Calculated properties

According to r²SCAN+rVV10, MeOH adsorbed on bare monoclinic WO3(001) (non-dissociative adsorption, θ = 0.92 nm⁻²) has an E_ad (negative values indicate attraction to the surface) of -1.37 eV. At the rev-vdW-DF2//r²SCAN+rVV10 level, NMe3 adsorbed on amorphous SiO2 with 2.1 OSiMe3 and 2.1 OH per nm² (non-dissociative adsorption, θ = 0.69 nm⁻²) (remark: not checked against measurements; one small patch, and a learned potential made the glass; the surface is metastable, as it has a lower form) shows an E_ad (negative values indicate attraction to the surface) of -0.36 eV. At the optB88-vdW//rev-vdW-DF2 level, CH3CHCHC(CH3)O adsorbed on Al/Ir-terminated IrAl(110) (remark: the same calculation in rev-vdW-DF2 missed its lab check) shows an adsorption energy, with more negative values meaning stronger binding of -1.87 eV and a ΔE_form with CH4, H2O and H2 gases as the energy reference of 3.44 eV. According to ωB97M-V//r²SCAN+rVV10, dicobalt hexacarbonyl tert-butylacetylene adsorbed on bare monoclinic HfO2(-111) (non-dissociative adsorption, θ = 0.76 nm⁻²) (remark: not checked against measurements; at best metastable, as a reacted form is lower in r2SCAN+rVV10) has an E_ad (negative values indicate attraction to the surface) of -1.83 eV. According to r²SCAN+rVV10, CF2 adsorbate on a fluorinated m-ZrO2(-111) slab, 18.0 F atoms/nm² (non-dissociative adsorption, θ = 0.75 nm⁻²) (remark: not checked against measurements; the surface is metastable, as it has a lower form) has an E_ad (negative values indicate attraction to the surface) of -0.98 eV. According to r²SCAN+rVV10//rev-vdW-DF2, HI on the Ni/Si-terminated NiSi(010) surface (b < a < c setting) (remark: the same calculation in rev-vdW-DF2 missed its lab check) has an adsorption energy, with more negative values meaning stronger binding of -0.47 eV. At the vdW-DF2 level, COS adsorbed on Ir(111)-(2×2)-O with 0.25 ML O in fcc hollows (non-dissociative adsorption, θ = 0.98 nm⁻²) (remark: not checked against measurements; at best metastable, as a reacted form is lower in r2SCAN+rVV10) shows an E_ad (negative values indicate attraction to the surface) of -0.34 eV. According to RPBE-D3//r²SCAN+rVV10, GaCl3 adsorbed on amorphous Al2O3 with 7.2 OH per nm² (coverage 0.90 per nm², intact) (remark: not checked against measurements; one small patch, and a learned potential made the glass; counts from the monomer, though the vapour can be largely dimers; the surface is metastable, as it has a lower form; a bond of the surface opens) has an E_ad (negative values indicate attraction to the surface) of -1.78 eV. At the ωB97M-V//r²SCAN+rVV10 level, atomic H adsorbed on Si(110), with one H on each top Si atom (0.80 adsorbates per nm²) (remark: not checked against measurements; at best metastable, as a reacted form is lower in r2SCAN+rVV10; a bond of the surface opens) shows an E_ad (negative values indicate attraction to the surface) of -0.88 eV and an E_ad referenced to 0.5 H2 of 1.48 eV. According to optB88-vdW//rev-vdW-DF2, CO adsorbed on the Si-terminated CoSi2(111) surface (remark: the same calculation in rev-vdW-DF2 missed its lab check) has an adsorption energy, with more negative values meaning stronger binding of -1.45 eV and a ΔE_form with CH4, H2O and H2 gases as the energy reference of 1.18 eV. At the optB88-vdW//rev-vdW-DF2 level, BHCl2 on Mo(111) (remark: the same calculation in rev-vdW-DF2 missed its lab check) shows an adsorption energy, with more negative values meaning stronger binding of -2.50 eV and a ΔE_form with HCl, BH3 and H2 gases as the energy reference of -4.29 eV. At the RPBE//rev-vdW-DF2 level, the Mo2N(001) slab (β phase, Mo/N termination) with MoOBr adsorbed (remark: the same calculation in rev-vdW-DF2 missed its lab check) shows an adsorption energy, with more negative values meaning stronger binding of -4.47 eV and a reaction energy to form it from solid molybdenum and gaseous HBr, H2O and H2 of -1.79 eV. According to r²SCAN+rVV10//rev-vdW-DF2, CpH adsorbed on Si-terminated NiSi2(111) (remark: the same calculation in rev-vdW-DF2 missed its lab check) has an adsorption energy, with more negative values meaning stronger binding of -1.65 eV and a formation energy relative to CH4(g) and H2(g) of 5.11 eV. According to ωB97M-V//r²SCAN+rVV10, tricarbonyl(2,3-dimethylbutadiene)ruthenium adsorbed on diamond(100)-(2×1), with one H on each dimer atom (non-dissociative adsorption, θ = 0.99 nm⁻²) (remark: not checked against measurements) has an E_ad (negative values indicate attraction to the surface) of -0.65 eV. At the optB88-vdW//rev-vdW-DF2 level, CH2CO on W(110) (remark: the same calculation in rev-vdW-DF2 missed its lab check) shows an adsorption energy, with more negative values meaning stronger binding of -2.92 eV and a ΔE_form with CH4, H2O and H2 gases as the energy reference of 0.86 eV. According to rev-vdW-DF2, NiCp(NO) adsorbed on Ni-terminated δ-Ni2Si(100) (axes b < a < c) (remark: this method missed its lab check) has an adsorption energy, with more negative values meaning stronger binding of -2.93 eV and a reaction energy of formation from solid nickel and the gases CH4, NH3, H2O and H2 of 6.25 eV. According to ωB97M-V//r²SCAN+rVV10, phenol adsorbed on bare anatase TiO2(101) (coverage 0.86 per nm², intact) has an E_ad (negative values indicate attraction to the surface) of -1.23 eV. At the rev-vdW-DF2 level, HCl on a TiN(111) slab whose next N layer is fully exchanged for O (non-dissociative adsorption, θ = 1.08 nm⁻²) (remark: not checked against measurements; an idealized termination) shows an E_ad (negative values indicate attraction to the surface) of -0.17 eV. According to RPBE-D3//r²SCAN+rVV10, Si2Cl6 on amorphous InGaZnO4 with 6.9 OH/nm² (non-dissociative adsorption, θ = 0.86 nm⁻²) (remark: not checked against measurements; one small patch, and a learned potential made the glass; the surface is metastable, as it has a lower form; at best metastable, as a reacted form is lower in r2SCAN+rVV10; a bond of the surface opens) has an E_ad (negative values indicate attraction to the surface) of -0.90 eV. At the rev-vdW-DF2 level, Al/Ni-terminated NiAl(110) with adsorbed CO2 (remark: this method missed its lab check) shows an adsorption energy, with more negative values meaning stronger binding of -0.70 eV and a ΔE_form with H2O, CH4 and H2 gases as the energy reference of 1.28 eV. According to rev-vdW-DF2//r²SCAN+rVV10, atomic Cl adsorbed on bare hexagonal La2O3(0001) (0.83 adsorbates per nm²) (remark: not checked against measurements) has an E_ad (negative values indicate attraction to the surface) of -1.80 eV and an E_ad referenced to 0.5 Cl2 of -0.38 eV. At the HSE06-D3//r²SCAN+rVV10 level, SiHCl3 adsorbed on a free monolayer of MoS2 (coverage 0.72 per nm², intact) (remark: not checked against measurements) shows an E_ad (negative values indicate attraction to the surface) of -0.59 eV. According to r²SCAN+rVV10//rev-vdW-DF2, NHNH on Ru(0001) (remark: the same calculation in rev-vdW-DF2 missed its lab check) has an adsorption energy, with more negative values meaning stronger binding of -2.87 eV and a formation energy relative to NH3(g) and H2(g) of 0.71 eV. At the rev-vdW-DF2 level, Cl* on Rh(211) with 23.4 pre-adsorbed Si* per nm² (1.07 nm² of surface per periodic cell) (remark: this method missed its lab check on clean surfaces; the surface itself rearranges; the layer rearranges into a lower form than its reference; an adsorbed state may be short-lived; the layer has a lower arrangement that the search missed) shows an adsorption energy, with more negative values meaning stronger binding of -3.35 eV and a change in adsorption energy relative to the clean surface (positive = weaker binding) of 0.53 eV.